Computed values

Task: estimate the r2SCAN on HSE06 geometries result for the Ca_{Hf}–N_{O} pair in monoclinic HfO2 (P21/c) (charge 0, spin 1/2, on the O site with 3 Hf at a mean 2.08 Å, about C1 symmetry, nucleus: Hf with 6 O at 2.05 to 2.25 Å and 1 N at 2.40 Å, 2.4 Å from the atom with the most spin).
Answer: net spin within the atom's Voronoi cell 0.004 electrons